Q: What does DFT-PBEsol give for KBiTi2O6 (P4/mmm) (pressurized to 5 GPa)?
A: The change in volume is -2.483 %.

Task: estimate the DFT-PBEsol result for Ga3PAs2 (P3m1) (P3m1 chemical order, 33% hetero-pairs).
Answer: energy relative to the P63mc order 0.004 meV/atom

Q: What does r2SCAN+rVV10 give for ordered NiS0.5Se0.5 (P-6m2) (remark: without LO-TO splitting)?
A: The top optical phonon is 248 cm⁻¹.

Task: estimate the PBE+D3(BJ) result for ordered W0.75Mo0.25Te2 (Pm) (-3% [100] uniaxial strain, lateral dimensions fixed).
Answer: mean distance to the nearest neighbour 2.732 Å, shortest distance from Te to its first shell of neighbours 2.710 Å and longest distance from Te to its first shell of neighbours 2.790 Å

Task: estimate the HSE06@PBE result for ordered In1.5Ga0.5O3 (R3).
Answer: calculated band gap 2.6 eV

Task: estimate the PET-OMat-S (machine-learned potential) result for MnFe3 (P4/mmm).
Answer: volume 11 Å³ per atom

Q: What does DFT (LDA) give for Sr2HfPbO6 (P4/mmm)?
A: The calculated band gap is 0.8 eV.

Task: estimate the DFT-PBE result for HfNbCN (P3m1).
Answer: volume 12 Å³ per atom

Q: What does non-SCC DFTB (tight binding) give for α-cristobalite SiO2 (+1.12% [110]/[001] shear strain)?
A: The energy relative to the unstrained cell is 0.375 meV/atom and the shear stress is 0.795 GPa.

Q: What does PET-MAD-S 1.6 (machine-learned potential) give for ordered Ge1.5Si1.5N4 (R3)?
A: The lowest optical phonon at the zone centre (negative if imaginary) is 177.2 cm⁻¹.

Task: estimate the DFT-PBEsol result for InGa4AlP6 (Cm) (+0.5% (100) biaxial strain).
Answer: volume 21 Å³ per atom

Q: What does DFT (LDA) give for h-BN (P63/mmc) (started as P63/mmc) (remark: doubtful: it includes the strain energy of another functional's geometry)?
A: The energy relative to the Fmm2 structure is -0.240 meV/atom.